Compound, Symmetry, Theory, Remark, Result
TiZrCGe, P-6m2, MACE-MPA-0 (machine-learned potential), -, bulk modulus B0 147 GPa
orthorhombic MnCoIrSn, Pmmm, DFT-r2SCAN, doubtful: it relaxed to a cell whose proportions differ from the given one's by over 8%, volume per atom 14.7 Å³/atom